Computed values

Compound & System & Theory & Remark & Saddle-point energy relative to the isolated reactants [eV] & Activation barrier relative to the adsorbed state [eV] \\
\hline
amorphous SiO2 with 4.1 OH per nm² & reaction [C4H11O2Si]* + Mo(CO)6 → [C4H11O2Si]Mo(CO)5* + CO at a full inhibitor layer of butyltrihydroxysilane (bound by Si(nBu)(OH)3 + H* → SiC4H11O2* + H2O; 2.8 per nm²), 1.45 nm² cell & r2SCAN+rVV10 & not checked against measurements; an unconfirmed saddle; one patch of a glass that a learned potential made; the slab has a lower form & 0.70 & 1.37 \\